Computed values

r2SCAN ΔSCF predicts that a metal with a share of the trapped electrons at an O vacancy (charge 0) in amorphous In-Ga-Zn oxide (In:Ga:Zn = 1:2:1) (remark: not checked against measurements; a learned potential made the glass; some sites include a lasting rearrangement of the glass) has an In 3d XPS binding-energy shift from the element's average in the defect-free film (mean over the 4 sites 5-fold coordinated by O) of -0.53 eV, a Zn 2p XPS binding-energy shift from the element's average in the defect-free film (mean over 5 Zn-occupied sites) of -0.02 eV, a Zn 2p XPS binding-energy shift from the element's average in the defect-free film (lowest of 5 sites occupied by Zn) of -0.46 eV, a XPS binding-energy shift of Zn 2p from the zinc average in the defect-free film (highest value among 5 sites where the probed atom is Zn) of 0.36 eV and a 1σ of the Zn 2p CLS (N = 5 sites with Zn as that atom) of 0.34 eV.